crystal  system  method  remark  Ta 4f7/2 BE (vs. EF, one-point calibration to experiment) [eV]  EB(Ta 4f7/2) − EB(substrate Ta 4f7/2) [eV]
adsorbate-free Ta (110) facet  surface Ta atom (bonded to 10 Ta, and to 2 C and 2 O of the adsorbate; level with the adsorbate-free surface's top heavy atom) beside reacted W(CO)6 (split into C5O5W (on Ta) and CO (on Ta)), coverage 0.81 per nm²  PBEsol ΔSCF on r2SCAN+rVV10 geometries  its lab check passed, but had no case like this; other products may be lower  22.31  0.75